DFT results

Formula & Symmetry & System & Functional & E$_{cleav}$ [meV/Å²] & Isotropic surface stress f (tensile positive) [N/m] \\
\hline
(10$\bar{1}$) monoclinic Ni$_{2}$TaTe$_{3}$ surface & P2$_{1}$/m, #11 & top layer 2 Te, then Te & r2SCAN+rVV10 & 24.0 & 0.2 \\
(010) triclinic AuSeO$_{3}$ surface & P$\bar{1}$, #2 & top layer Se, then O & r2SCAN+rVV10 & 29.8 & 0.4 \\